Simulation summary

PtSe2Br6 (No. 2) / r²SCAN+rVV10 / nearest-neighbour bond length d(Se–Br): 2.34 Å / nearest-neighbour bond length d(Pt–Se): 2.39 Å / nearest-neighbour bond length d(Pt–Br): 2.45 Å
NaSn(BF4)F2 (No. 1) / DFT (r2SCAN) / energy offset between the first and second valence bands: 2.42 eV
Sc12Co6Pt (No. 204) / DFT (r2SCAN) / Co quadrupolar coupling constant CQ (absolute value): 44.6 MHz / maximum cobalt nuclear quadrupole resonance (NQR) frequency: 9.26 MHz / Vzz(Pt): 0.00 ×10²¹ V/m²
BiSb2As (No. 160) / r²SCAN+rVV10 / computed energy band gap: 0.0 eV
SnF4 (I4/mmm) / r²SCAN+rVV10 / G: 44.7 GPa / modulus of elasticity: 108 GPa / Poisson's ratio (μ): 0.21 / crystallographic density Dx: 5.11 g cm⁻³ / hydrostatic bulk modulus: 45.4 GPa / AU: 5.7 [observed: density 4.78 g/cm³ (tetragonal)]
MnCu4In (No. 216) / DFT (r2SCAN) / shortest Cu–Cu distance: 2.44 Å / nearest-neighbour bond length d(Mn–Cu): 2.86 Å / nearest-neighbour bond length d(Cu–In): 2.87 Å
Mg5InGa2 (No. 44) / DFT (r2SCAN) / C11: 77.9 GPa / C12: 49.5 GPa / C13: 22.6 GPa / C22: 48.7 GPa / C23: 47.8 GPa / C33: 67.0 GPa
WCr2Al (No. 44) / DFT (r2SCAN) / volume per atom: 14 Å³ per atom
PtAu6Zn (No. 139) / DFT (r2SCAN) / Vzz(Zn): 1.25 ×10²¹ V/m² / EFG asymmetry (Zn): 0.00 / Zn quadrupolar coupling constant CQ (absolute value): 3.67 MHz / maximum zinc nuclear quadrupole resonance (NQR) frequency: 1.10 MHz
MgHfZr2 (No. 123) / DFT (r2SCAN) / Fermi-level DOS including spin-orbit effects: 0.94 per eV per atom / SOC-corrected cohesive energy: 4.73 eV/atom
CrVMo2O6 (No. 146) / hybrid DFT (HSE06) / computed energy band gap: 2.0 eV
Bi2MgTiO6 (No. 146) / r²SCAN + SOC / r2SCAN+SOC band gap: 2.85 eV
Sc6AgGa5 (No. 65) / DFT (r2SCAN) / color coordinate L*: 79 / a*: 1 / CIE b*: 3 / C*: 3
La2Rh2AuSi3 (No. 38) / DFT (r2SCAN) / number of 5d electrons per gold atom in filled states: 9.5 / normalized first moment of the occupied Au 5d projected density of states about EF: -5.54 eV / number of 3p electrons per silicon atom in filled states: 2.9 / normalized first moment of the occupied Si 3p projected density of states about EF: -3.34 eV
NiP2S6 (No. 5) / r²SCAN+rVV10 / electron band mass: 1.10 m0
LaFe6Si6 (No. 191) / DFT (r2SCAN) (remark: metallic, and in good metals electrons carry most of the heat) / ratio of bulk modulus to shear modulus: 1.77 / longitudinal elastic wave velocity (vl): 6.33 km s⁻¹ / transverse acoustic velocity: 3.59 km s⁻¹ / average sound velocity: 3.99 km s⁻¹ / characteristic Debye temperature Θ: 498 K / κph,min: 1.3 W m-1 K-1
Sc2CoNi (No. 123) / DFT (r2SCAN) / d(log moment)/d(log volume): 1.90 / hydrostatic bulk modulus: 109 GPa
Ba5Au6 (No. 65) / DFT (r2SCAN) / computed energy band gap: 0.0 eV
Mg6PdSn2 (P-62m) / DFT (r2SCAN) / G: 23.0 GPa / modulus of elasticity: 60.1 GPa / Poisson's ratio (μ): 0.31 / crystallographic density Dx: 4.24 g cm⁻³ / hydrostatic bulk modulus: 51.2 GPa / AU: 0.65
Pt(SO4)2 (No. 12) / r²SCAN + SOC / spin splitting ΔEVB: 0.00 meV / valence-band spin-splitting constant: 0.00 eV Å / CB spin splitting: 0.00 meV / spin-splitting strength α in the conduction band: 0.00 eV Å
Hf2CCl2 (No. 164) / hybrid DFT (HSE06) / computed energy band gap: 0.0 eV
RaSr2P2 (No. 164) / r²SCAN+rVV10 / energy offset between the first and second valence bands: 0.06 eV
BaNiZn2 (Cmcm) / DFT (r2SCAN) / nearest-neighbour bond length d(Ni–Zn): 2.47 Å / nearest-neighbour bond length d(Ba–Ni): 3.02 Å
Tl4PoBr2 (No. 122) / r²SCAN+rVV10 / heat of formation: -0.6 eV/atom
Nb5Fe4P4 (No. 87) / DFT (r2SCAN) / Vzz(Fe): 0.96 ×10²¹ V/m² / EFG asymmetry (Fe): 0.87 / Vzz(P): 1.44 ×10²¹ V/m² / EFG asymmetry (P): 0.89
YPdZn (No. 12) / DFT (r2SCAN) / density of states at the Fermi energy: 0.59 per eV per atom
WGe2 (I4/mmm) / DFT (r2SCAN) / W-5d N(EF) per eV per W atom: 0.42 / Ge-4s N(EF) per eV per Ge atom: 0.020 / Ge-4p N(EF) per eV per Ge atom: 0.052
Cs4Y3USe8 (No. 166) / hybrid DFT (HSE06) / computed energy band gap: 1.0 eV
LaYInSn (No. 38) / DFT (r2SCAN) / optical absorption per unit volume of a small spherical particle in water between 400 and 700 nm: 15 μm²/μm³ / optical absorption per unit volume of a small spherical particle in water between 700 and 1350 nm: 5.4 μm²/μm³
YPdPt2Ge2 (No. 164) / DFT (r2SCAN) / bulk modulus B0: 142 GPa
Hf3Ru3SiP2 (P-62m) / DFT (r2SCAN) / Im ε_inter at ħω = 0.5 eV: 32 / Im ε_inter at ħω = 0.75 eV: 23 / Im ε_inter at ħω = 1 eV: 16 / Im ε_inter at ħω = 1.25 eV: 20 / Im ε_inter at ħω = 1.5 eV: 21 / Im ε_inter at ħω = 2 eV: 20
ScSbO4 (No. 65) / r²SCAN shifted to the HSE06 gap / long-wavelength index of refraction: 1.95 / electronic part of the relative permittivity (εel): 3.81 / real refractive index (589 nm): 1.99 / Δn(λ → ∞): 0.140 / birefringence Δn at 589 nm: 0.144 / νd: 38